Simulation summary

K3LiSi4 (Pnma), (001) surface, ending in 2 K over KSi, from the bulk band edges
functional: HSE06
ionization energy: 2.70 eV

C12H16CaK2N12O16 (No. 12), (22-1) facet, top layer HO (out of HON), then H (out of C2H2ON), CN (out of CHN), HO2, a half-occupied layer of K2C2, HON, H (out of CHN), C2HON (out of C2H2ON), N (out of HON) and CHON, from the bulk band edges
functional: r2SCAN+rVV10
ionization energy: 6.69 eV